Simulation summary

According to PBEsol, As3 Fe4 Li4 P1 [Amm2] has a density of states within about 0.4 eV of the Fermi level of 0.575 states/eV per atom. According to revPBE, a S_Cl center in Cl6 K2 Pd1 [Fm-3m] (16.7% S doping) has a theoretical widest gap near the Fermi level of 0.258 eV and a theoretical gap between filled and empty levels of 0.000 eV. At the PBEsol level, the (010) surface of Ag2PdSn [P21/m] (7.0 Å film) shows a mean distance to the nearest neighbour of 2.766 Å, a distance between the film's outermost nuclei of 4.870 Å and a shortest distance between two atoms of 2.666 Å. According to PBE, the (100) surface plane of ordered Mg0.5Zn0.5O [Ama2] (film thickness 14.8 Å) has a mean distance to the nearest neighbour of 1.948 Å, a distance between the film's outermost nuclei of 13.22 Å and a shortest distance between two atoms of 1.899 Å. According to r2SCAN, a Nb_V center in Ge4 Ti1 V1 [F222] (on 1 of 6 sublattice sites) has a density of states within about 0.4 eV of the Fermi level of 0.418 states/eV per atom. At the HSE06@PBE level, a N_O center (site 2 of 2) in Mg2 O4 Si1 [P-3m1] (12.5% N doping) shows a theoretical widest gap near the Fermi level of 2.699 eV, a theoretical gap between filled and empty levels of 2.246 eV, a net spin moment of the cell of 1 μB and a largest spin moment on one atom of 0.267 μB. As measured, undoped Mg2 O4 Si1 (forsterite, Pnma) has a band gap of 7.8 eV. At the PBE level, the (0001) surface of hcp Cu [P63/mmc] (6.4 Å film) shows a density of states within about 0.2 eV of the Fermi level of 0.355 states/eV per atom. According to r2SCAN+D3(BJ)-ATM, a 2D form of Pt3 S2 Se4 [R3] (2-layer-thick film) (remark: doubtful) has an ionization energy of 5.2 eV. According to PBE, a F_O center (site 2 of 3) in O5 Ta2 [Cmmm] (10% F doping) has a lattice constant a of 4.057 Å, a lattice constant b of 12.85 Å, a lattice constant c of 3.858 Å, a mean distance from the doped site to its 3 nearest neighbours of 2.248 Å and a change in volume per atom of 1.552 %. At the PBEsol level, niccolite (NiAs) shows a theoretical band gap of 0.0 eV. In experiments on NiAs (P63/mmc), the band gap is 0 eV (niccolite, metallic, no gap). According to optB88-vdW, the (100) surface of AgIn [C2/m] (7.2 Å film) (remark: doubtful: it includes the strain energy of another functional's geometry) has a surface energy of 0.6 J/m2. At the LAK level, C4 Ta1 Zr3 [Pm-3m] shows a density of states within about 0.4 eV of the Fermi level of 0.181 states/eV per atom. According to PBEsol, Al3 As1 Sb2 [P3m1] has a lattice constant a of 4.248 Å, a lattice constant c of 10.42 Å, a density of 4.073 g/cm³, a mean distance to the nearest neighbour of 2.564 Å and a shortest distance between two atoms of 2.468 Å. According to PBEsol, the (10-10) surface plane of hcp Ru (film thickness 9.3 Å) has a work function of 4.9 eV. In experiments on it, the work function is 4.6 eV (single crystal, (10-10) face, recommended from several methods). At the LDA level, La1 O6 Sc2 Y1 [Cm] shows a theoretical smallest direct gap of 3.381 eV. At the PBE+D3(BJ) level, W3S5Te [Cm] shows a mean spacing of the layers of 6.322 Å. According to PET-OMat-S (machine-learned potential), a Zr_Ti[0] center in ordered Zr0.5Ti0.5N [R-3m] (32-atom supercell, referenced to the pure elements) has a formation energy of 0.0 eV. According to PET-OMat-S (machine-learned potential), the (11-20) surface of Ta2GaC MAX phase [P63/mmc] (6.2 Å film) has a surface energy of 2.5 J/m2. According to PBEsol+D3, a Ge_Ga center in Ga1 In1 Se1 Te1 [P-6m2] ((0001) biaxial strain ε∥ = -0.5% (ordered-cell indexing), 1 of 8 sublattice sites) (remark: doubtful: it includes the strain energy of another functional's geometry) has a substitution energy of 1.3 eV. According to LDA, a 2D form of Mo3 Se8 Ta1 [Cm] (1 layer thick) (remark: doubtful: it includes the strain energy of another functional's geometry) has a formation energy of -0.7 eV/atom. At the vdW-DF-cx level, Nb1 Se4 V1 [P2/m] (remark: doubtful: it includes the strain energy of another functional's geometry) shows a formation energy of -0.8 eV/atom. According to PBEsol, the (10-10) surface of C14 HfAl2 [P63/mmc] (13.5 Å film) has a density of states within about 0.2 eV of the Fermi level of 0.454 states/eV per atom. At the TPSS level, the (001) surface plane of Os1 S1 Sb1 [P2_1/c] (film thickness 11.6 Å) shows a work function of 4.5 eV. According to PBEsol, PbSi2Ge3 [Imm2] has a lattice constant a of 4.069 Å, a lattice constant b of 12.25 Å, a lattice constant c of 5.824 Å, a density of 5.507 g/cm³, a mean distance to the nearest neighbour of 2.448 Å and a shortest distance between two atoms of 2.402 Å. According to PBEsol0, a Sb_Te[0] center (site 2 of 5) in Ge2 Sb2 Te5 [Cm] (supercell of 36 atoms) (remark: doubtful) has a net spin moment of the cell of 1 μB. According to PET-OMAD-S (machine-learned potential), ordered InP0.5Sb0.5 [R3m] has a volume of 30 Å³/atom. According to r2SCAN+D3(BJ)-ATM, a S_As center (site 2 of 2) in As2 Ga5 In2 P5 [Cm] (on 1 of 6 sublattice sites) (remark: doubtful: it includes the strain energy of another functional's geometry) has a substitution energy of 0.5 eV. At the LDA level, ordered Mg0.5Cd0.5Cl2 [C2/m] shows a theoretical band gap of 3.6 eV. At the PBE level, Ca3 Cd2 La3 [R-3m] shows a theoretical band gap of 0.0 eV. At the r2SCAN level, the (100) surface of HfNi2Si2 [I4/mmm] (3.7 Å film) shows a surface energy of 2.2 J/m2. According to PBE, the (010) surface plane of Ag1 Al1 S1 Se1 [Cc] (film thickness 8.3 Å) has a surface energy of 0.4 J/m2. At the PBEsol level, the (11-20) surface plane of Co1 Rh1 [P-6m2] (film thickness 5.2 Å) shows a surface energy of 2.8 J/m2.